First-principles data

r²SCAN gives CuCaO2 [P21/m] (2 GPa) a lattice constant a of 3.460 Å, a lattice constant b of 4.388 Å, a lattice constant c of 6.659 Å, a density of 4.633 g/cm³, a mean distance to the nearest neighbour of 1.949 Å and a shortest distance from Cu to its first shell of neighbours of 1.844 Å.
N12 gives CuAuK4AsP [Cm] (1 GPa) a mean electron effective mass of 0.38 m_e.
HSE predicts that AlNi2Co [P4/mmm] has a calculated band gap of 0.00 eV.
PET-OMat-S (machine-learned potential) predicts that RhCo6 [C2/m] (+0.5% biaxial strain in the (001) plane) has an energy relative to the unstrained cell of 0.590 meV/atom and a mean in-plane stress, positive in tension of 1.680 GPa.